[r²SCAN] BeZn2S3 (space group P3m1), In substituting for Zn (site 2 of 2), 25% In: lattice constant a = 3.701 Å, length of lattice vector c = 9.630 Å, avg. dopant–NN distance (4 neighbors) = 2.659 Å, relative change in volume per atom = 6.667 %
[r²SCAN] Ta2Nb3C5 (space group R-3m), substitutional Bi on the Ta site (Bi(Ta)), 1 in every 8 substituted: lattice constant a = 3.193 Å, length of lattice vector c = 38.93 Å, avg. dopant–NN distance (6 neighbors) = 2.357 Å, relative change in volume per atom = 2.337 %
[GGA-PBE] LaNiC2 (space group Amm2), B substituting for C, 1 in 16: lattice constant a = 3.980 Å, cell length b = 4.602 Å, length of lattice vector c = 6.147 Å, ⟨d_NN⟩ at the dopant site = 1.459 Å, relative change in volume per atom = 0.440 %
[GGA-PBE] GeSi2N4 (space group Pm), substitutional Al on the Si site (Al(Si)) (site 4 of 4), 1 in every 8 substituted: lattice constant a = 7.861 Å, cell length b = 2.996 Å, length of lattice vector c = 7.854 Å, avg. dopant–NN distance (4 neighbors) = 1.855 Å, relative change in volume per atom = 1.772 %
[GGA-PBEsol] TiN (space group I4/mmm), substitutional C on the N site (C(N)), (001)-oriented, in-plane biaxial strain of +0.75%, 1 of 16 sites doped: lattice constant a = 2.997 Å, length of lattice vector c = 4.198 Å, avg. dopant–NN distance (6 neighbors) = 2.097 Å, relative change in volume per atom = 0.172 %
[GGA-PBE] Sr4SSe3 (space group R-3m), substitutional Bi on the S site (Bi(S)), 1 in every 4 substituted: lattice constant a = 4.474 Å, length of lattice vector c = 43.23 Å, avg. dopant–NN distance (6 neighbors) = 3.252 Å, relative change in volume per atom = 2.757 %
[PBE+D3(BJ)] Mo4S7Se (space group P3m1): lattice constant a = 3.163 Å, length of lattice vector c = 24.30 Å
[GGA-PBE] SrPdZnSi2 (space group I-4m2): lattice constant a = 4.265 Å, length of lattice vector c = 10.35 Å